Computed values

EuCo2Si2 [No. 139] by DFT (r2SCAN) → mean imaginary part of the interband dielectric function from 800 to 2500 nm 31
Sc2TaCo2 [No. 71] by DFT (r2SCAN) → V/N 16.8 Å^3/atom